Calculated properties

| formula | system | method | remark | lower limit of log10 of the uptake rate on Si3N4 over that on SiO2 (150 °C) | upper limit of log10 of the uptake rate on Si3N4 over that on SiO2 (150 °C) |
|---|---|---|---|---|---|
| surface pair a-Si3N4 (NH2 at 4.3 nm⁻², NH at 4.3 nm⁻²) versus a-SiO2 (OH at 4.1 nm⁻²) | initial uptake of bis(acetylacetonato)dicarbonylruthenium with no inhibitor, partial pressure of the precursor: 10 Pa | transition-state theory on HSE06-D3(BJ)//r2SCAN+rVV10 (no better than guessing on published processes) | r2SCAN+rVV10 missed its lab check on sticking probabilities; first steps on ideal surfaces, not a film's selectivity; one patch of a glass that a learned potential made; the limits are for a further step that takes 1 s or no time; the slab has a lower form; this approach missed its lab check on selectivity; uptake on Si3N4 may be too low; uptake on SiO2 is rough | -7.7 | -0.8 |